Calculated properties

## a-Si–La–Ti–Al–O (17.6 at.% Si, 7.4 at.% La, 6.7 at.% Ti, 3.5 at.% Al and 64.9 at.% O)
r2SCAN+rVV10 results
remark: a learned potential made the glass; this method failed its lab check; its conductivities tend to be low
Allen-Feldman thermal conductivity (100 K): 0.381 W/(m K)
Allen-Feldman thermal conductivity (150 K): 0.522 W/(m K)
Allen-Feldman thermal conductivity (200 K): 0.622 W/(m K)
Allen-Feldman thermal conductivity (250 K): 0.693 W/(m K)
Allen-Feldman thermal conductivity (400 K): 0.819 W/(m K)
Allen-Feldman thermal conductivity (500 K): 0.863 W/(m K)

## a-Zr–Y–O (21.4 at.% Zr, 14.3 at.% Y and 64.3 at.% O)
r2SCAN+rVV10 results
remark: a learned potential made the glass; this method failed its lab check; its conductivities tend to be low
Allen-Feldman thermal conductivity (100 K): 0.495 W/(m K)
Allen-Feldman thermal conductivity (150 K): 0.694 W/(m K)
Allen-Feldman thermal conductivity (200 K): 0.832 W/(m K)
Allen-Feldman thermal conductivity (250 K): 0.926 W/(m K)
Allen-Feldman thermal conductivity (400 K): 1.07 W/(m K)
Allen-Feldman thermal conductivity (500 K): 1.11 W/(m K)

## a-GeSbS (atomic ratio Ge:Sb:S = 49:15:36)
r2SCAN+rVV10 results
remark: a learned potential made the glass; this method failed its lab check; its conductivities tend to be low
Allen-Feldman thermal conductivity (100 K): 0.191 W/(m K)
Allen-Feldman thermal conductivity (150 K): 0.209 W/(m K)
Allen-Feldman thermal conductivity (200 K): 0.217 W/(m K)
Allen-Feldman thermal conductivity (250 K): 0.221 W/(m K)
Allen-Feldman thermal conductivity (400 K): 0.226 W/(m K)
Allen-Feldman thermal conductivity (500 K): 0.227 W/(m K)

## a-GeTeSeS (atomic ratio Ge:Te:Se:S = 44:22:11:23)
r2SCAN+rVV10 results
remark: a learned potential made the glass; this method failed its lab check; its conductivities tend to be low
Allen-Feldman thermal conductivity (600 K): 0.178 W/(m K)

## a-Si–Al–Zn–O (27.8 at.% Si, 3.9 at.% Al, 3.5 at.% Zn and 64.9 at.% O)
r2SCAN+rVV10 results
remark: a learned potential made the glass; the cells have voids; this method failed its lab check; its conductivities tend to be low
Allen-Feldman thermal conductivity (600 K): 1.04 W/(m K)

## a-Hf–Ti–Al–Zr–O (14.4 at.% Hf, 10.6 at.% Ti, 5.1 at.% Al, 4.1 at.% Zr and 65.8 at.% O)
r2SCAN+rVV10 results
remark: a learned potential made the glass; this method failed its lab check; its conductivities tend to be low
Allen-Feldman thermal conductivity (100 K): 0.410 W/(m K)
Allen-Feldman thermal conductivity (150 K): 0.599 W/(m K)
Allen-Feldman thermal conductivity (200 K): 0.744 W/(m K)
Allen-Feldman thermal conductivity (250 K): 0.852 W/(m K)
Allen-Feldman thermal conductivity (400 K): 1.03 W/(m K)
Allen-Feldman thermal conductivity (500 K): 1.09 W/(m K)

## a-Zn–In–O (24.2 at.% Zn, 20.6 at.% In and 55.2 at.% O)
r2SCAN+rVV10 results
remark: a learned potential made the glass; this method failed its lab check; its conductivities tend to be low
Allen-Feldman thermal conductivity (100 K): 0.460 W/(m K)
Allen-Feldman thermal conductivity (150 K): 0.590 W/(m K)
Allen-Feldman thermal conductivity (200 K): 0.678 W/(m K)
Allen-Feldman thermal conductivity (250 K): 0.736 W/(m K)
Allen-Feldman thermal conductivity (400 K): 0.824 W/(m K)
Allen-Feldman thermal conductivity (500 K): 0.849 W/(m K)

## a-Si–Sr–O (31.3 at.% Si, 3.1 at.% Sr and 65.6 at.% O)
r2SCAN+rVV10 results
remark: a learned potential made the glass; this method failed its lab check; its conductivities tend to be low
Allen-Feldman thermal conductivity (100 K): 0.423 W/(m K)
Allen-Feldman thermal conductivity (150 K): 0.585 W/(m K)
Allen-Feldman thermal conductivity (200 K): 0.699 W/(m K)
Allen-Feldman thermal conductivity (250 K): 0.782 W/(m K)
Allen-Feldman thermal conductivity (400 K): 0.934 W/(m K)
Allen-Feldman thermal conductivity (500 K): 0.990 W/(m K)

## amorphous Hf83Zr17 oxide
r2SCAN+rVV10 results
remark: a learned potential made the glass; this method failed its lab check; its conductivities tend to be low
Allen-Feldman thermal conductivity (100 K): 0.420 W/(m K)
Allen-Feldman thermal conductivity (150 K): 0.586 W/(m K)
Allen-Feldman thermal conductivity (200 K): 0.711 W/(m K)
Allen-Feldman thermal conductivity (250 K): 0.802 W/(m K)
Allen-Feldman thermal conductivity (400 K): 0.949 W/(m K)
Allen-Feldman thermal conductivity (500 K): 0.994 W/(m K)

## amorphous Ge20Se59Te21
r2SCAN+rVV10 results
remark: a learned potential made the glass; this method failed its lab check; its conductivities tend to be low
Allen-Feldman thermal conductivity (600 K): 0.133 W/(m K)

## a-La–Zr–O (26.8 at.% La, 11 at.% Zr and 62.2 at.% O)
r2SCAN+rVV10 results
remark: a learned potential made the glass; this method failed its lab check; its conductivities tend to be low
Allen-Feldman thermal conductivity (600 K): 0.844 W/(m K)

## a-Zr–Ta–O (16.4 at.% Zr, 14.5 at.% Ta and 69.1 at.% O)
r2SCAN+rVV10 results
remark: a learned potential made the glass; this method failed its lab check; its conductivities tend to be low
Allen-Feldman thermal conductivity (600 K): 0.990 W/(m K)